Computed values

compound & space group & system & functional & calculated bandgap [eV] \\
\hline
Pt3Ni & Pmmm, no. 47 & (110) surface, 4.4 Å slab & HSE12 & 0.00 \\
Ca4Zn4As3PH4 & Cm, no. 8 & - & LDA & 0.90 \\
WCrFeAl & F-43m & (110) surface, 6.2 Å film & HSEsol & 0.00 \\
Mn3Fe3Ni4 & P4/mmm, no. 123 & (110) surface, 5.2 Å slab & HSE06 & 0.00 \\